Simulation summary

compound	symmetry	system	method	remark	result
hexagonal Fe3C (iron carbide)	#182	-	PBEsol+DMFT	-	largest lasting moment of a d shell in the paramagnet 1.342 μB; largest instantaneous moment of a d shell 2.155 μB
orthorhombic PdTe2 (palladium ditelluride)	#62	Se substitutional on Te (Se_Te) (site 2 of 2), 1 out of 16	HSE06	-	density of states within about 0.4 eV of the Fermi level 0.359 states/eV per atom
HfZr3S7Se	P3m1	Nb substituting for Zr (site 1 of 3), 1 in 9	HSE06+D3(BJ)	doubtful	calculated widest gap near the Fermi level 0.388 eV; net spin moment of the cell 0.500 μB; largest spin moment on one atom 0.290 μB
PtVMoSe6	Cm	sheet, 2 layers	LDA	-	density of states within about 0.2 eV of the Fermi level 0.442 states/eV per atom